{"formula": "LiGe2As3", "sg": "Cc", "xc": "DFT (r2SCAN)", "calculated band gap [eV]": 0.40}
{"formula": "radium iridium boride (RaIrB)", "sg": "Cmce", "xc": "DFT (r2SCAN)", "density [g/cm³]": 10.43, "cohesive energy [eV/atom]": 5.34, "states at Fermi level [per eV per atom]": 0.301}